DFT results

- Ga2NbScSb2 (space group #38), (010) surface, 3.9 Å thin film: DFT (PBE) (remark: doubtful) density of states within about 0.2 eV of the Fermi level 1.016 states/eV per atom
- A15 Mo3Si: DFT (PBE) density of states within about 0.4 eV of the Fermi level 0.451 states/eV per atom
- 3C-SiC, (110) surface, H-terminated 7.7 Å slab: HSE06@PBE electron affinity 2.67 eV
- Mo3WTe8 (space group #187), neutral tellurium vacancy defect (site 4 of 4), 36-atom cell, chemical potentials of the pure elements: PET-OMat-S (machine-learned potential) (remark: doubtful: it includes the strain energy of another functional's geometry) defect formation energy 2.07 eV
- GaInAl2P3As (space group #8): DFT (PBE) highest zone-centre vibration of the computed cell 426.7 cm⁻¹, energy of mixing from In3GaP3As and Al3GaP3As in the Cm structure 11.81 meV/atom
- SnZnLi2Se4 (space group #82), zinc-site bismuth, 1 out of 4: DFT (PBEsol) (remark: doubtful: it includes the strain energy of another functional's geometry) substitution energy 2.19 eV
- TiCdCu2S4 (space group #121), (100) surface, 8.2 Å thin film: DFT (r2SCAN) ionization potential 6.28 eV
- Tc3Co (space group #221): WC energy of formation 0.03 eV per atom
- SnZrC2 (space group #156), neutral tin vacancy defect (site 3 of 4), periodic cell with 48 atoms: DFT (PBE) mean outward shift of the defect site's first shell of neighbours 1.531 Å, largest shift of a host atom 2.007 Å
- SnMg2O4 (space group #55): DFT (PBE) energy of formation -2.21 eV per atom
- Ni3S2 (space group R32), (0001) surface, 11.7 Å film: DFT (PBEsol) surface energy 1.55 J/m²
- argutite (GeO2), (001) surface, 7.2 Å thin film: AM05 electron affinity 6.36 eV
- Na3AsSe4 (space group P-421c), (100) surface, 18.6 Å film: DFT-LDA theoretical smallest direct gap 0.544 eV
- Si3GeN4O2 (space group #1): DFT-LDA mean distance from Ge to its 4 nearest neighbours 1.797 Å
- Sb4AsTe4Br, two-dimensional (2D) nanosheet: HSE06@PBE (remark: doubtful) ionization potential 5.36 eV
- greenockite (CdS), sulfur-site bromine, x_Br = 25%: DFT (PBE) lattice constant a 4.229 Å, lattice constant c 7.389 Å, mean distance from the doped site to its 4 nearest neighbours 2.955 Å, change in volume per atom 9.606 %
- Al4GaAs5 (space group #44), (100) surface, 4.0 Å thin film: DFT (PBEsol) ionization potential 5.57 eV
- ZrHf2C2N (space group #10): PET-OMat-S (machine-learned potential) volume 12.4 Å³ per atom
- corundum-type In2O3 (space group #167), (0001) surface, 12.1 Å thin film: DFT (PBEsol) electron affinity 5.13 eV [observed: In2O3 (Ia-3): electron affinity 4.5 eV]
- SnSSe, two-dimensional (2D) nanosheet, +2.4% in-plane biaxial strain: DFT (PBEsol) (remark: doubtful) electron affinity 5.21 eV
- CoRuV2Ge2 (space group #31), (100) surface, 5.7 Å thin film: DFT (PBEsol) density of states within about 0.2 eV of the Fermi level 1.066 states/eV per atom
- cinnabar CdTe (space group #152), (10-10) surface, 17.0 Å thin film: DFT (r2SCAN) electron affinity 3.88 eV [observed: CdTe (cubic, F-43m): electron affinity 4.28 eV]
- Ge5Si7 (space group #156): DFT (PBE) lattice constant a 3.953 Å, lattice constant c 19.35 Å
- MoSTe (space group P-3m1), Br substituting for S, 1 in 8: PBE+D3(BJ) (remark: doubtful) net spin moment of the cell 0.172 μB, largest spin moment on one atom 0.042 μB
- GaInO3 (space group #148), neutral gallium vacancy defect, 40-atom cell, chemical potentials of the pure elements: DFT (PBEsol) defect formation energy 9.68 eV
- Bi2MnCa (space group #129), (100) surface, 4.5 Å thin film: DFT (PBEsol) (remark: not the ground state) work function 3.84 eV
- β-Ge3N4 (space group P63/m): DFT (r2SCAN) theoretical widest gap near the Fermi level 2.509 eV, theoretical gap between filled and empty levels 2.509 eV
- TiZrSe2Te2 (space group #6): PBE+D3(BJ) energy of formation -1.00 eV per atom
- monoclinic WZnO4, (001) surface, 12.3 Å thin film: HSE06@PBE theoretical band gap 4.58 eV
- MoWSe4 (space group #51), two-dimensional (2D) nanosheet, 2-layer-thick film: PBE+D3(BJ) electron affinity 3.87 eV
- Zn3Hg2S2Se3 (space group #8), mercury-site aluminum (next to 3 S and 1 Se), 1 out of 6: SevenNet-0 (machine-learned potential) substitution energy -2.03 eV
- ZnBe3S2Te2 (space group #160): PET-OMat-S+D3(BJ) (machine-learned potential) volume 19.2 Å³ per atom